Calculated properties

With r2SCAN, we obtain for ScV2Os (#225) a density of 9.14 g/cm³, an energy above competing phases of 260 meV/atom, a cohesive energy of 5.51 eV/atom and a states at Fermi level of 0.55 per eV per atom.
Calculations on Gd3Ag2In (#164) with r2SCAN yield a formation energy of -0.37 eV/atom.
With r2SCAN+rVV10, we obtain for LiInI2 (#140) a formation energy of -0.92 eV/atom.
Calculations on Ti2FeH2 (#139) with PBE yield a volume of 9.5 Å³/atom.
Calculations on Eu(OH)2I (#11) with PBEsol yield an energy to lift an f electron into the empty bands, in the Hubbard-I limit of 8.6 eV.
Calculations on Ce3Fe2O9 (#123) with r2SCAN yield a net magnetic moment of 0.00 μB/atom.
Calculations on TlAgS (Pnma) with HSE06 yield a theoretical least direct gap of 1.43 eV.
Calculations on Mn2MoO4 (#12) with r2SCAN+U yield a net magnetic moment of 0.29 μB/atom.
With r2SCAN, we obtain for Ni3Bi2S2 (#199) a density of 8.56 g/cm³, an energy above competing phases of -11 meV/atom, a cohesive energy of 3.81 eV/atom and a states at Fermi level of 0.24 per eV per atom. Measurements on Ni3Bi2S2 (parkerite, Pmc21) find a density of 8.4 g/cm³.
Calculations on CsPF6 (#166) with PBE yield a net magnetic moment of 0.00 μB/atom.
Calculations on Cr7Se9Cl3 (#8) with r2SCAN yield a volume of 21.6 Å³/atom.
Calculations on Mg2CoO3 (#71) with r2SCAN yield a formation energy of -2.32 eV/atom.
Calculations on Li2CoZrO4 (I-4m2) with r2SCAN+U yield a density of 4.84 g/cm³ and an energy above competing phases of 11 meV/atom.
Calculations on ordered Rb0.25K0.75Cl (#221) with HSE06 yield a net magnetic moment of 0.00 μB/atom.
With r2SCAN+rVV10, we obtain for RbCo2TaS4 (#8) a density of 3.93 g/cm³, an energy above competing phases of 100 meV/atom and a cohesive energy of 4.82 eV/atom.
Calculations on TiRu3Os2Al4 (#123) with r2SCAN yield a bulk modulus of 236 GPa.
With r2SCAN, we obtain for B19 WIr a formation energy of -0.30 eV/atom.
With r2SCAN, we obtain for AgMn2Te4 (#227) a formation energy of -0.36 eV/atom.
With HSE06, we obtain for K2PdBr3Cl (Amm2) a theoretical band gap of 2.52 eV.
With PBE, we obtain for Pd3Pb2S2 (#53) a density of 8.81 g/cm³, an energy above competing phases of 31 meV/atom, a cohesive energy of 3.71 eV/atom and a states at Fermi level of 0.30 per eV per atom. In experiments on Pd3Pb2S2 (laflammeite, monoclinic), the density is 9.41 g/cm³ (natural mineral, calculated from X-ray cell).
With r2SCAN, we obtain for ThMnSi (#129) a largest atomic moment of 3.50 μB, a magnetisation of 0.00 T, a size of the spin polarisation at Fermi level of 0.0 % and a lead of parallel spins over the best other order of -145 meV per magnetic atom.
With r2SCAN+rVV10, we obtain for Na4BaBi2 (#166) a formation energy of -0.69 eV/atom.
With r2SCAN+rVV10, we obtain for AuIn2SnP3 (#156) a formation energy of -0.16 eV/atom.
With PBEsol, Reuss's bound at 300 K, we obtain for BeSiO3 (Aem2) a Reuss bulk modulus at 300 K by PBEsol of 80 GPa.